Within r2SCAN+D4, Y2AlO3Cl3 in C2/m is found to have a formation enthalpy of -3.1 eV per atom. Within r2SCAN+rVV10, Au3ScCl6 in R-3c is found to have a theoretical density of 5.95 g/cm3, a decomposition energy (negative if stable) of 58 meV per atom and a cohesive energy E_c of 3.49 eV per atom. Within r2SCAN, Cs2V5O13 in I4mm is found to have a net magnetization of 0.0 μ_B/atom. Within r2SCAN+rVV10, Na6(SO4)2S in Fm-3m is found to have a V/N of 14 Å^3/atom. Ta4Nb2FeNi2 in I4/mcm was studied in r2SCAN, where its net magnetization equals 0.0 μ_B/atom. Within r2SCAN, Hf6PtAl2 in P-62m is found to have a theoretical density of 12.09 g/cm3, a decomposition energy (negative if stable) of -7 meV per atom, a cohesive energy E_c of 6.19 eV per atom and a DOS at the Fermi level of 0.70 per eV per atom. Within r2SCAN, NbNBr in R-3m is found to have a V/N of 18 Å^3/atom. lithium metaphosphate in I-42d was studied in DD-RSH-CAM, where its calculated bandgap equals 11.0 eV. Zr3N3IF3 in P-1 was studied in r2SCAN+rVV10, where its net magnetization equals 0.0 μ_B/atom. Rb2Te2 in P-62m was studied in HSE06, where its calculated minimum direct energy gap equals 1.73 eV. rhombohedral potassium niobate was studied in r2SCANh, where its calculated minimum direct energy gap equals 4.51 eV, its theoretical density equals 4.63 g/cm3 and its decomposition energy (negative if stable) equals -94 meV per atom. In experiments on KNbO3 (orthorhombic, Amm2), the density is 4.617 g/cm³. MnNiGe in F-43m was studied in PBEsol, where its theoretical density equals 7.50 g/cm3 and its DOS at the Fermi level equals 0.33 per eV per atom. Within r2SCAN+U, cobalt(III) oxide in C2/m is found to have a formation enthalpy of -1.1 eV per atom. Ta5Ge3N in P63/mcm was studied in r2SCAN, where its calculated bandgap equals 0.0 eV. Within r2SCAN, magnesium hexafluorozirconate in P42/m is found to have a calculated bandgap of 7.0 eV. LaGaO3 in Imma was studied in r2SCAN, where its theoretical density equals 7.23 g/cm3 and its cohesive energy E_c equals 6.02 eV per atom. In the lab, LaGaO3 (perovskite, Pnma) shows a density of 7.208 g/cm³ (from unit-cell volume). Na2H2S3O10F2 in P1 was studied in DD-r2SCANH, where its excess of the smallest direct bandgap over the fundamental bandgap at the DD-r2SCANH level equals 0.04 eV. Within r2SCAN+U+rVV10, LiMnTiI6 in P312 (remark: the magnetic order is undecided) is found to have a maximum local magnetic moment of 4.60 μB, a saturation magnetization of 0.00 T and an energy of the lowest non-ferromagnetic order relative to the ferromagnetic state of 0.0 meV per magnetic atom. Ti3Ni7B2 in R-3m was studied in r2SCAN, where its formation enthalpy equals -0.4 eV per atom. Within r2SCAN, Na2RuTaO6 in P21/c is found to have a decomposition energy (negative if stable) of 20 meV per atom. NaVTeO6 in P3 was studied in PBEsol, where its net magnetization equals 0.0 μ_B/atom. Within HSE06, Zn3MoN4 in Pmn21 is found to have a formation enthalpy of -0.2 eV per atom. Within r2SCAN, Rh2HfIn in Fm-3m is found to have a theoretical density of 12.42 g/cm3, a cohesive energy E_c of 5.76 eV per atom and a DOS at the Fermi level of 0.67 per eV per atom. Within PBEsol, RbPaSe3 in R-3m is found to have a calculated bandgap of 0.6 eV. BaRhSi in Pnma was studied in optB86b-vdW, where its theoretical density equals 5.80 g/cm3 and its DOS at the Fermi level equals 0.766 per eV per atom. Within LAK, Ra2BaAg3P3 in P-62m is found to have a calculated minimum direct gap minus fundamental gap with the LAK functional of 0.48 eV. VReCl6 in P312 was studied in PBE, where its magnetization μ_0M (PBE) equals 0.00 T. potassium metaphosphate in P21/c was studied in r2SCAN, where its net magnetization equals 0.0 μ_B/atom. KN3 in C2/m was studied in r2SCAN, where its electronic part of the relative permittivity (ε_el) equals 2.42, its frequency of the lowest-lying optic mode at the zone centre equals 119 cm-1 and its highest zone-centre phonon wavenumber with the longitudinal-optical (LO) correction equals 2231 cm-1. In the lab, KN3 (I4/mcm) shows an electronic permittivity of 2.3. Within the filling of voids (a learned potential's choice of filling), NaWF6 in C2/m (element: K) is found to have an incorporated K content x (atoms/f.u.) of 1. cesium strontium chloride in Im-3 was studied in r2SCAN, where its net magnetization equals 0.0 μ_B/atom. Sm(OH)S·H2O in Cm was studied in vdW-DF-cx (remark: 4f moments left out), where its net magnetization equals 0.0 μ_B/atom.